Simulation summary

LAK run on NiGe (nickel monogermanide) [F-43m] (remark: doubtful: it includes the strain energy of another functional's geometry) finished: formation energy per atom = 0.4 eV per atom
PET-OMat-S (machine-learned potential) run on Co4Rh [R-3m] (remark: without LO-TO splitting) finished: highest phonon wavenumber at q = 0 (without LO–TO splitting) = 260 1/cm